First-principles data

Calculations on gaseous Hf2(NMe2)8 (from the crystal with space group C2/c, 2 formula units per primitive cell) with rev-vdW-DF2 yield a total dipole moment of 0.17 D, a lowest harmonic frequency ω_min of 31 cm-1, a mean bond length ⟨d(Hf–N)⟩ of 2.158 angstrom and a mean bridged Hf-Hf distance of 3.491 Å.

With scalar-relativistic r²SCAN, we obtain for an isolated pair of neutral H and Rb atoms (lowest electronic state found, positive if the Rb end is positive) a μ at 0.25 Å separation of 1.04 D, a μ at 0.3 Å separation of 1.13 D, a μ at 0.35 Å separation of 1.37 D, a μ at 0.4 Å separation of 1.77 D, a μ at 0.45 Å separation of 2.28 D and a μ at 0.5 Å separation of 2.78 D.

With scalar-relativistic r²SCAN, we obtain for an isolated neutral K–Sb atom pair (lowest-lying state found, taken as positive with the positive pole at Sb) a μ at 2 Å separation of -6.60 D, a μ at 2.2 Å separation of -6.95 D, a μ at 2.4 Å separation of -7.66 D, a μ at 2.6 Å separation of -8.38 D and a μ at 2.8 Å separation of -8.27 D.

Calculations on an isolated neutral Ga–Bi atom pair (lowest-lying state found, taken as positive with the positive pole at Bi) with scalar-relativistic r²SCAN yield a μ at 0.35 Å separation of -1.40 D, a μ at 0.4 Å separation of -4.19 D, a μ at 0.45 Å separation of -1.92 D, a μ at 0.5 Å separation of -1.32 D, a μ at 0.6 Å separation of 1.63 D and a μ at 0.7 Å separation of 1.41 D.

With ωB97M-V without VV10//ωB97X-D3(BJ), we obtain for gaseous SiF3(NHtBu) (name: (tert-butylamino)trifluorosilane) a total dipole moment of 3.25 D.

Calculations on gaseous AuMe(PH3) with PBE0-D3(BJ) yield a total dipole moment of 4.23 D, an orbital energy of the HOMO of -6.69 eV, a computed HOMO/LUMO gap, ΔEH-L of 6.08 eV, a ZPE of 164.7 kJ/mol, a standard-state entropy at 298 K of 333 J/(mol K) and a harmonic frequency of the strongest IR band of 1013 cm-1.

With ωB97M-V without VV10//ωB97X-D3(BJ), we obtain for gaseous Zn(OiPr)2 (name: diisopropoxozinc) a total dipole moment of 1.53 D.

Calculations on an isolated neutral C–Ar atom pair (lowest-lying state found, taken as positive with the positive pole at Ar) with scalar-relativistic r²SCAN yield a μ at 2.4 Å separation of 1.17 D.

With rev-vdW-DF2, we obtain for gaseous ReC5O5, the monomer of Re2(CO)10 (from the crystal with space group C2/c, 2 formula units per primitive cell) a total dipole moment of 0.71 D and a lowest harmonic frequency ω_min of 47 cm-1.

Calculations on gaseous SH(OiPr) (name: hydrido(isopropoxo)sulfur) with ωB97M-V without VV10//ωB97X-D3(BJ) yield a total dipole moment of 1.82 D.

Calculations on gaseous Zn(iBu)2 with PBE0-D3(BJ) yield a total dipole moment of 0.21 D, an orbital energy of the HOMO of -6.50 eV, a computed HOMO/LUMO gap, ΔEH-L of 6.26 eV, a ZPE of 634.8 kJ/mol, a standard-state entropy at 298 K of 465 J/(mol K) and a harmonic frequency of the strongest IR band of 3092 cm-1.

With PBE0-D3(BJ), we obtain for gaseous Ti(NEtMe)(OMe)3 a total dipole moment of 0.61 D, an orbital energy of the HOMO of -6.18 eV, a computed HOMO/LUMO gap, ΔEH-L of 5.61 eV, a ZPE of 616.4 kJ/mol, a standard-state entropy at 298 K of 582 J/(mol K) and a harmonic frequency of the strongest IR band of 1194 cm-1.

Calculations on gaseous Mg(OH)2 (name: dihydroxomagnesium) with ωB97M-V without VV10//ωB97X-D3(BJ) yield a total dipole moment of 0.18 D.

Calculations on gaseous Mo(PhMe)2 with PBE0-D3(BJ) yield a permanent electric dipole moment of 0.43 D, an E(HOMO) of -4.03 eV, a computed energy gap between the HOMO and LUMO of 3.51 eV, a zero-point energy of 680.6 kJ/mol and a Sm° (T = 298 K) of 462 J/(mol K).

With ωB97X-D3(BJ), we obtain for gaseous CoH(OSi(OSiH3)3)Cp(CO) a permanent dipole moment of 5.77 D.

Calculations on an isolated neutral N–Ni atom pair (lowest-lying state found, taken as positive with the positive pole at Ni) with scalar-relativistic r²SCAN yield a μ at 0.125 Å separation of -0.87 D, a μ at 0.15 Å separation of -0.23 D, a μ at 0.2 Å separation of 0.33 D, a μ at 0.25 Å separation of 0.15 D, a μ at 0.3 Å separation of -0.28 D and a μ at 0.35 Å separation of -0.81 D.